Q: What does r2SCAN give for Rh3Si2 (C2/m, No. 12)?
A: The atomic volume is 14 Å³ per atom.

Task: estimate the PBEsol result for Ga2CuAgTi2 (P-6m2, No. 187) (at p = 12 GPa).
Answer: atomic volume 14 Å³ per atom

Task: estimate the rVV10 result for BiSb3S6 (Cm, No. 8) (at p = 1 GPa).
Answer: atomic volume 26 Å³ per atom

Q: What does PBE0 give for Al3PBiSb (P3m1)?
A: The atomic volume is 27 Å³ per atom.

Task: estimate the SevenNet-0 (machine-learned potential) result for Ga2C (P63/mmc).
Answer: atomic volume 14 Å³ per atom

Task: estimate the PBEsol result for MgZn4Se5 (I-4m2).
Answer: atomic volume 23 Å³ per atom

Task: estimate the HSE06 result for AgLiYBa (I4/mmm, No. 139).
Answer: atomic volume 30 Å³ per atom

Task: estimate the HSE06 result for K2GeClBr3 (Immm, No. 71).
Answer: atomic volume 34 Å³ per atom